Calculated properties

[hybrid DFT (HSE06)] SrMgPt2Si2 in No. 164 (remark: without LO-TO splitting): highest Γ-point phonon frequency = 340 cm⁻¹
[DFT (r2SCAN)] CaAg4P2 in No. 65, at 5 GPa (remark: without LO-TO splitting): highest Γ-point phonon frequency = 440 cm⁻¹
[PET-MAD-S 1.6 (machine-learned potential)] ordered Hg0.4Cd0.6S0.4Te0.6 in No. 44 (remark: without LO-TO splitting): highest Γ-point phonon frequency = 240 cm⁻¹
[DFT-PBEsol] CsAgAsCl6 in No. 5, uniaxial [001] strain of +1% (remark: without LO-TO splitting): highest Γ-point phonon frequency = 285 cm⁻¹